Crystal, Space group, Method, Remark, E_form [eV atom⁻¹]
Pt2CoFe, "I4/mmm, tetragonal", HSE06, doubtful: it includes the strain energy of another functional's geometry, -0.55